First-principles data

reaction [In(H₂O)₆]³⁺ + C₆H₄O₂²⁻ ⇌ [In(C₆H₄O₂)(H₂O)₄]⁺ + 2 H₂O in aqueous solution, ligand, in any protonation state: catecholate
functional: ωB97M-V/SMD//B3LYP-D4 with 12 explicit outer waters
remark: this method missed its lab check; the method's mean absolute error on like measurements is 1.8 log units
log K for binding at 25 °C: 20.8
ΔrG° at 25 °C: -118.9 kJ mol⁻¹